When GeMn2Sn (I4mm, tetragonal) (+2% equibiaxial strain in (001)) is calculated with rev-vdW-DF2, the calculated band gap is 0.00 eV. We ran DFT-r2SCAN on MgPb4S5 (R-3m, rhombohedral) and found that its calculated band gap is 0.59 eV. We ran mBEEF on FeRhZr2 (Cmmm, orthorhombic) and found that its calculated band gap is 0.00 eV. We ran rSCAN on B8CrW (Pmn21, orthorhombic) (under 12 GPa) and found that its calculated band gap is 0.00 eV.